Calculations on NaGdAs2O7 (C2) with r2SCAN meta-GGA yield a hole mass 17° off the ab-plane normal of 4.0 mₑ, a hole mass along the b-axis of 5.5 mₑ and a m* of holes at 17° from the a-axis of 8.5 mₑ. Calculations on Sr6RhPd (Amm2) with r2SCAN+rVV10 yield an interband imaginary permittivity ε″ at 3 eV of 5.3 and an interband imaginary permittivity ε″ at 5 eV of 2.0. With r2SCAN meta-GGA, we obtain for La5YAl6 (Immm) a real part of the dielectric constant at a wavelength of 633 nm of -5.2 and an Im(ε) at 633 nm of 24. With r2SCAN meta-GGA, we obtain for Sc3Mg2In (P-3m1) a modulus of the indium nuclear quadrupole coupling e²Qq/h of 10.2 MHz and a highest In NQR frequency of 1.70 MHz.